First-principles data

## LaGa2 on Ge(110)
r²SCAN with HSE06 band edges results
remark: this method failed its lab check
n-type barrier height: 0.45 eV
p-type barrier height: 0.20 eV

## YAg(110) on a BaSiO3(001) substrate
r²SCAN+rVV10 with HSE06 band edges results
remark: this method failed a lab check: a barrier's change between two metals on one substrate
n-type barrier height: 1.44 eV
p-type barrier height: 5.02 eV